First-principles data

compound; symmetry; theory; result
orthorhombic LiBaPuS3; Cmcm, no. 63; r2SCAN shifted to the HSE06 gap; "n(0) 2.28; optical dielectric constant 5.19; index of refraction at 589 nm 2.49; optical anisotropy Δn in the long-wavelength limit 0.183; optical anisotropy Δn (589 nm) 0.455; energy at which direct absorption first reaches 1 per micrometre 2.15 eV"
monoclinic C12H16Cl2CuN4O4; P21/c, no. 14; r2SCAN+rVV10 shifted to the HSE06 gap; "n(0) 1.68; optical dielectric constant 2.83; index of refraction at 589 nm 1.71; optical anisotropy Δn in the long-wavelength limit 0.266; optical anisotropy Δn (589 nm) 0.284; constringence 40"